DFT results

Q: What does PET-OMat-S (machine-learned potential) give for ordered Rb0.75Na0.25I (No. 65)?
A: The bulk elastic modulus is 10 GPa.

Q: What does r2SCAN+D3(BJ) give for ordered Mg0.2Hg0.2Zn0.6Se (No. 160)?
A: The electron effective mass m* is 0.11 m_0.

Q: What does DFT-LDA give for cesium bismuth fluoride (CsBiF4) (No. 123) (remark: doubtful)?
A: The directionally averaged hole effective mass (harmonic mean) is 3.836 m_0.

Q: What does PET-OMAD-S+D3(BJ) (machine-learned potential) give for Lu4 S3 Se1 Te3 (No. 5)?
A: The lowest optical phonon frequency at Γ (imaginary shown as negative) is -35.02 1/cm.

Q: What does DFT (r2SCAN) give for HfAuAl (P63/mmc) (on the lattice of NbAuAl)?
A: The mean nearest-neighbour distance is 2.688 Å and the average of the 14 shortest interatomic distances from the Hf site is 2.951 Å.

Task: estimate the DFT (r2SCAN) result for intermetallic Mo5Pt (No. 65) (on the lattice of V5Pt) (remark: without LO-TO splitting).
Answer: highest optical phonon frequency at Γ 320 1/cm

Task: estimate the r2SCAN+D3(BJ) result for Cl1 I1 (No. 14).
Answer: mean first-shell distance ⟨R⟩ for the I site 2.392 Å

Q: What does DFT (r2SCAN) give for Ge1 O8 Sr6 (No. 225) (remark: without LO-TO splitting)?
A: The highest optical phonon frequency at Γ is 494 1/cm.

Task: estimate the HSE06+D3(BJ) result for In4Se3S (R3m).
Answer: calculated band gap 1.2 eV

Task: estimate the mBEEF result for Zr4V2CN5 (P3m1) (remark: doubtful: it includes the strain energy of another functional's geometry).
Answer: formation energy per atom -1.2 eV per atom

Task: estimate the DFT (r2SCAN) result for strontium yttrium silicide (SrYSi) (No. 129).
Answer: density of states within about 0.2 eV of the Fermi energy 1.032 states/eV per atom, unscreened plasma energy averaged over polarisation directions 2.438 eV, ab-plane unscreened plasma frequency 2.503 eV, free-carrier plasma energy in the c direction 2.303 eV, ρ0λ averaged over transport directions 21.44 10⁻¹⁶ Ω m² and ρ0λ within the basal plane 21.21 10⁻¹⁶ Ω m²

Task: estimate the DFT (r2SCAN) result for ordered Ba2GeSe0.5S3.5 (No. 1).
Answer: density 4.155 g cm⁻³, mean nearest-neighbour distance 2.490 Å, unit-cell parameter a 6.802 Å, lattice constant b 6.913 Å, c 8.972 Å and average of the 4 shortest interatomic distances from the Ge site 2.230 Å

Task: estimate the DFT (r2SCAN) result for rubidium gold fluoride (RbAuF4) (No. 71).
Answer: ε∞ (isotropic average) 2.458 and polarization-averaged long-wavelength refractive index 1.568

Task: estimate the DFT (r2SCAN) result for cesium zinc iodide (CsZnI3) (No. 36) (at 3 GPa) (remark: without LO-TO splitting).
Answer: highest optical phonon frequency at Γ 209 1/cm

Task: estimate the MS-B86bl result for strontium tin selenide (SrSnSe2) (No. 166).
Answer: volume per atom 30 Å^3/atom

Q: What does hybrid DFT (HSE06) give for ordered Cd0.75Zn0.25S (No. 121)?
A: The volume per atom is 24 Å^3/atom.